DFT results

At the r2SCAN+rVV10 level, Cs2PuBr2Cl4 (I4/mmm) shows an electron effective mass for density of states calculations of 16 m_0, an effective density of states in the conduction band at 300 K of 1.6e+21 cm^-3, a gap to the next-higher conduction band in the same spin channel of 0.00 eV, a hole density-of-states effective mass of 25 m_0, a valence band effective density of states Nv at 300 K of 3.2e+21 cm^-3 and an E(VB) − E(VB−1) in the spin channel of the valence-band maximum of 0.45 eV.
At the r2SCAN+rVV10 level, K3La3CeS8 (R-3m) shows an electron effective mass for density of states calculations of 30 m_0, an effective density of states in the conduction band at 300 K of 4.1e+21 cm^-3, a ΔE to next CB of 0.15 eV, an effective hole mass of 3.8 m_0, a hole density-of-states effective mass of 13 m_0 and a valence band effective density of states Nv at 300 K of 1.1e+21 cm^-3.
According to r2SCAN+rVV10, C6H4CrErNO6 (P2_12_12_1) has an electron effective mass for density of states calculations of 9.8 m_0, an effective density of states in the conduction band at 300 K of 7.7e+20 cm^-3, a ΔE to next CB of 0.00 eV, an effective hole mass of 14 m_0, a hole density-of-states effective mass of 11 m_0 and a valence band effective density of states Nv at 300 K of 9.1e+20 cm^-3.
According to r²SCAN, Tm2ZnS4 (Pnma) has an electron effective mass for density of states calculations of 1.2 m_0, an effective density of states in the conduction band at 300 K of 3.2e+19 cm^-3, a ΔE to next CB of 0.00 eV, an effective hole mass of 0.80 m_0, a hole density-of-states effective mass of 0.87 m_0 and a valence band effective density of states Nv at 300 K of 2e+19 cm^-3.
According to r2SCAN+rVV10, K3Mg2Cl6F (I4/mmm) has an electron effective mass for density of states calculations of 0.44 m_0, an effective density of states in the conduction band at 300 K of 7.2e+18 cm^-3, a ΔE to next CB of 0.80 eV, an effective hole mass of 4.9 m_0, a hole density-of-states effective mass of 9.4 m_0 and a valence band effective density of states Nv at 300 K of 7.2e+20 cm^-3.
At the r2SCAN+U level, Mn4SnO8 (C2/m) shows an electron effective mass for density of states calculations of 3.3 m_0, an effective density of states in the conduction band at 300 K of 1.5e+20 cm^-3, a gap to the next-higher conduction band in the same spin channel of 0.92 eV, an effective hole mass of 3.8 m_0, a hole density-of-states effective mass of 4.3 m_0 and a valence band effective density of states Nv at 300 K of 2.3e+20 cm^-3.
According to r²SCAN, strontium metavanadate (SrV2O6) (C2/c) has an electron effective mass for density of states calculations of 5.7 m_0, an effective density of states in the conduction band at 300 K of 3.4e+20 cm^-3, a ΔE to next CB of 0.00 eV, an effective hole mass of 11 m_0, a hole density-of-states effective mass of 14 m_0 and a valence band effective density of states Nv at 300 K of 1.3e+21 cm^-3.
At the r2SCAN+rVV10 level, AgNpSbS4 (Imma) shows an electron effective mass for density of states calculations of 11 m_0, an effective density of states in the conduction band at 300 K of 8.6e+20 cm^-3, a gap to the next-higher conduction band in the same spin channel of 0.00 eV, an effective hole mass of 0.47 m_0, a hole density-of-states effective mass of 0.46 m_0 and a valence band effective density of states Nv at 300 K of 7.7e+18 cm^-3.
According to r2SCAN+rVV10, Sb2Te2Se (R3m) has an electron effective mass for density of states calculations of 0.51 m_0, an effective density of states in the conduction band at 300 K of 9.1e+18 cm^-3, a ΔE to next CB of 0.15 eV, an effective hole mass of 0.28 m_0, a hole density-of-states effective mass of 0.37 m_0 and a valence band effective density of states Nv at 300 K of 5.6e+18 cm^-3.
At the r²SCAN level, Ba3TiTa4O15 (P4/mbm) shows an electron effective mass for density of states calculations of 3.0 m_0, an effective density of states in the conduction band at 300 K of 1.3e+20 cm^-3, a ΔE to next CB of 0.00 eV, an effective hole mass of 5.6 m_0, a hole density-of-states effective mass of 8.7 m_0 and a valence band effective density of states Nv at 300 K of 6.5e+20 cm^-3.
At the r2SCAN+rVV10 level, Cs2TlSn2Br7 (I4/mmm) shows an electron effective mass for density of states calculations of 0.84 m_0, an effective density of states in the conduction band at 300 K of 1.9e+19 cm^-3, a ΔE to next CB of 0.00 eV, an effective hole mass of 0.18 m_0, a hole density-of-states effective mass of 0.49 m_0 and a valence band effective density of states Nv at 300 K of 8.5e+18 cm^-3.
At the r2SCAN+rVV10 level, TlIO2Cl2 (Cmcm) shows an electron effective mass for density of states calculations of 1.4 m_0, an effective density of states in the conduction band at 300 K of 4e+19 cm^-3, a ΔE to next CB of 1.51 eV, an effective hole mass of 0.53 m_0, a hole density-of-states effective mass of 1.5 m_0 and a valence band effective density of states Nv at 300 K of 4.6e+19 cm^-3.
At the r²SCAN level, CuZnPdO4 (Imma) shows an electron effective mass for density of states calculations of 0.45 m_0, an effective density of states in the conduction band at 300 K of 7.7e+18 cm^-3, a gap to the next-higher conduction band in the same spin channel of 0.21 eV, an effective hole mass of 3.7 m_0, a hole density-of-states effective mass of 4.4 m_0 and a valence band effective density of states Nv at 300 K of 2.4e+20 cm^-3.
At the r²SCAN level, Rb2SbOF5 (I4mm) shows an electron effective mass for density of states calculations of 0.76 m_0, an effective density of states in the conduction band at 300 K of 1.7e+19 cm^-3, a ΔE to next CB of 3.67 eV, an effective hole mass of 6.6 m_0, a hole density-of-states effective mass of 19 m_0 and a valence band effective density of states Nv at 300 K of 2.1e+21 cm^-3.
At the r2SCAN+rVV10 level, C4H14F6N2O6P2U2 (P21/c) shows an electron effective mass for density of states calculations of 17 m_0, an effective density of states in the conduction band at 300 K of 1.7e+21 cm^-3, a gap to the next-higher conduction band in the same spin channel of 0.00 eV, an energy distance to the bottom of the conduction band of opposite spin of 1.02 eV, an effective hole mass of 29 m_0 and a hole density-of-states effective mass of 9.9 m_0.
According to r²SCAN, CaHg(SO4)2 (P-3m1) has an electron effective mass for density of states calculations of 0.81 m_0, an effective density of states in the conduction band at 300 K of 1.8e+19 cm^-3, a ΔE to next CB of 3.84 eV, an effective hole mass of 2.6 m_0, a hole density-of-states effective mass of 8.9 m_0 and a valence band effective density of states Nv at 300 K of 6.7e+20 cm^-3.
At the r2SCAN+rVV10 level, Li2SeCl6 (R-3) shows an electron effective mass for density of states calculations of 9.5 m_0, an effective density of states in the conduction band at 300 K of 7.4e+20 cm^-3, a ΔE to next CB of 0.00 eV, an effective hole mass of 5.2 m_0, a hole density-of-states effective mass of 15 m_0 and a valence band effective density of states Nv at 300 K of 1.5e+21 cm^-3.
At the r2SCAN+U level, MgTiO(BO3) (P2_1/c) shows an electron effective mass for density of states calculations of 11 m_0, an effective density of states in the conduction band at 300 K of 8.8e+20 cm^-3, a gap to the next-higher conduction band in the same spin channel of 0.00 eV, a hole density-of-states effective mass of 25 m_0, a valence band effective density of states Nv at 300 K of 3.2e+21 cm^-3 and an E(VB) − E(VB−1) in the spin channel of the valence-band maximum of 0.00 eV.
At the r2SCAN+rVV10 level, RbTbTe4 (P4/nbm) shows an electron effective mass for density of states calculations of 2.5 m_0, an effective density of states in the conduction band at 300 K of 9.9e+19 cm^-3, a ΔE to next CB of 0.20 eV, an effective hole mass of 0.39 m_0, a hole density-of-states effective mass of 0.89 m_0 and a valence band effective density of states Nv at 300 K of 2.1e+19 cm^-3.
At the r2SCAN+rVV10 level, Cs2CeUSe6 (Fm-3m) shows an electron effective mass for density of states calculations of 35 m_0, an effective density of states in the conduction band at 300 K of 5.2e+21 cm^-3, a ΔE to next CB of 0.04 eV, an effective hole mass of 0.46 m_0, a hole density-of-states effective mass of 2.3 m_0 and a valence band effective density of states Nv at 300 K of 8.9e+19 cm^-3.
According to r2SCAN+rVV10, C14H15NO4 (P-1) has an electron effective mass for density of states calculations of 11 m_0, an effective density of states in the conduction band at 300 K of 9.6e+20 cm^-3, a ΔE to next CB of 0.00 eV, an effective hole mass of 3.5 m_0, a hole density-of-states effective mass of 3.6 m_0 and a valence band effective density of states Nv at 300 K of 1.7e+20 cm^-3.
At the r2SCAN+rVV10 level, Rb3Pb2NpS6 (C2/m) shows an electron effective mass for density of states calculations of 9.6 m_0, an effective density of states in the conduction band at 300 K of 7.5e+20 cm^-3, a gap to the next-higher conduction band in the same spin channel of 0.00 eV, an effective hole mass of 2.4 m_0, a hole density-of-states effective mass of 3.1 m_0 and a valence band effective density of states Nv at 300 K of 1.4e+20 cm^-3.
According to r²SCAN, CaZr(PO4)2 (Pnma) has an electron effective mass for density of states calculations of 16 m_0, an effective density of states in the conduction band at 300 K of 1.6e+21 cm^-3, a ΔE to next CB of 0.00 eV, an effective hole mass of 3.1 m_0, a hole density-of-states effective mass of 5.3 m_0 and a valence band effective density of states Nv at 300 K of 3e+20 cm^-3.
According to r2SCAN+rVV10, C34H42Si4 (P-1) has an electron effective mass for density of states calculations of 2.8 m_0, an effective density of states in the conduction band at 300 K of 1.2e+20 cm^-3, a ΔE to next CB of 1.34 eV, an effective hole mass of 6.0 m_0, a hole density-of-states effective mass of 4.5 m_0 and a valence band effective density of states Nv at 300 K of 2.4e+20 cm^-3.
According to r2SCAN+rVV10, C8H8O3 (Cc) has an electron effective mass for density of states calculations of 5.1 m_0, an effective density of states in the conduction band at 300 K of 2.9e+20 cm^-3, a ΔE to next CB of 0.22 eV, an effective hole mass of 8.4 m_0, a hole density-of-states effective mass of 11 m_0 and a valence band effective density of states Nv at 300 K of 9.5e+20 cm^-3.
According to r2SCAN+U, PbMnTeO6 (P312) has an electron effective mass for density of states calculations of 2.5 m_0, an effective density of states in the conduction band at 300 K of 1e+20 cm^-3, a gap to the next-higher conduction band in the same spin channel of 0.24 eV, an effective hole mass of 0.64 m_0, a hole density-of-states effective mass of 0.65 m_0 and a valence band effective density of states Nv at 300 K of 1.3e+19 cm^-3.
According to r2SCAN+rVV10, Li2TlReCl8 (P-1) has an electron effective mass for density of states calculations of 3.1 m_0, an effective density of states in the conduction band at 300 K of 1.4e+20 cm^-3, a gap to the next-higher conduction band in the same spin channel of 2.23 eV, an energy distance to the bottom of the conduction band of opposite spin of 0.74 eV, an effective hole mass of 0.66 m_0 and a hole density-of-states effective mass of 1.9 m_0.
At the r²SCAN level, Cu3PSe4 (I-42m) shows an electron effective mass for density of states calculations of 0.64 m_0, an effective density of states in the conduction band at 300 K of 1.3e+19 cm^-3, a ΔE to next CB of 0.90 eV, an effective hole mass of 0.55 m_0, a hole density-of-states effective mass of 1.5 m_0 and a valence band effective density of states Nv at 300 K of 4.7e+19 cm^-3.
At the r2SCAN+rVV10 level, K3HBr2 (P-3m1) shows an electron effective mass for density of states calculations of 0.43 m_0, an effective density of states in the conduction band at 300 K of 7.2e+18 cm^-3, a ΔE to next CB of 1.39 eV, an effective hole mass of 6.9 m_0, a hole density-of-states effective mass of 11 m_0 and a valence band effective density of states Nv at 300 K of 9.3e+20 cm^-3.
According to r²SCAN, Li4(BH4)(NH2)3 (I2_13) has an electron effective mass for density of states calculations of 0.63 m_0, an effective density of states in the conduction band at 300 K of 1.2e+19 cm^-3, a ΔE to next CB of 1.28 eV, an effective hole mass of 13 m_0, a hole density-of-states effective mass of 12 m_0 and a valence band effective density of states Nv at 300 K of 1e+21 cm^-3.
According to r2SCAN+rVV10, Ga4Sb3As (P-43m) has an electron effective mass for density of states calculations of 0.14 m_0, an effective density of states in the conduction band at 300 K of 1.2e+18 cm^-3, a ΔE to next CB of 0.84 eV, an effective hole mass of 0.29 m_0, a hole density-of-states effective mass of 0.97 m_0 and a valence band effective density of states Nv at 300 K of 2.4e+19 cm^-3.
According to r2SCAN+rVV10, Rb2SrZrSe4 (P2/m) has an electron effective mass for density of states calculations of 1.1 m_0, an effective density of states in the conduction band at 300 K of 2.9e+19 cm^-3, a ΔE to next CB of 1.02 eV, an effective hole mass of 0.60 m_0, a hole density-of-states effective mass of 0.78 m_0 and a valence band effective density of states Nv at 300 K of 1.7e+19 cm^-3.